Calculated properties

compound & symmetry & case & functional & remark & ionization energy [eV] & experiment \\
\hline
ordered Ga$_{0.5}$Al$_{0.5}$As$_{0.5}$Sb$_{0.5}$(11-20) & R3m & 8.4 Å thin film & HSE06@PBE & - & 5.18 & - \\
ordered In$_{0.5}$Ga$_{0.5}$S$_{0.5}$Se$_{0.5}$ & P3m1 & sheet, 2-layer stack & PBE+D3(BJ) & doubtful & 6.15 & - \\
zircon-type hafnium silicate(110) & - & 11.7 Å thin film & r2SCAN & - & 8.26 & - \\
aluminum niobate (AlNbO$_{4}$) & Cmmm & (010) surface, 13.2 Å thin film & PBE & - & 7.05 & - \\
boron nitride (BN) & Fmm2 & sheet, 2-layer stack & PBE & - & 5.75 & - \\
bismuth telluride (Bi$_{2}$Te$_{3}$) & - & sheet & r2SCAN & - & 5.67 & - \\
AlN & F-43m & (110) surface, 4.6 Å film & PBEsol & - & 5.22 & AlN (P63mc): ionisation energy 9.5 eV (air-exposed epitaxial film, unchanged after sputter and anneal, synchrotron ARUPS) \\
SbBiSeTe$_{2}$ & R3m & sheet, 3-layer stack & PBE+D3(BJ) & doubtful & 4.76 & - \\
BiSbSe$_{2}$Te & R3m & sheet, 2-layer stack & PBE0@PBE & doubtful & 5.81 & - \\
lithium indium telluride (LiInTe$_{2}$) & P3m1 & (11-20) surface, 6.8 Å thin film & HSE06+D3(BJ) & - & 5.97 & - \\
rutile germanium dioxide(100) & P4$_{2}$/mnm & 8.9 Å thin film & RPBE & - & 8.30 & - \\
hexagonal diamond Si & P63/mmc & (11-20) surface, 5.7 Å film, hydrogen-capped & LDA & - & 5.34 & - \\
ordered GaP$_{0.5}$Sb$_{0.5}$(100) & Pmn2$_{1}$ & 4.1 Å thin film & PBE & - & 5.34 & - \\
ordered GaSe$_{0.5}$S$_{0.5}$ & R3m & sheet, 1L & RPBE+D3(BJ) & doubtful & 6.05 & - \\
ordered Sc$_{0.5}$Al$_{0.5}$N(001) & I4$_{1}$/amd & 8.4 Å thin film & PBEsol & - & 3.85 & - \\
Ti$_{2}$N$_{2}$O(010) & Cmc2$_{1}$ & 9.0 Å thin film & PBEsol & - & 4.72 & - \\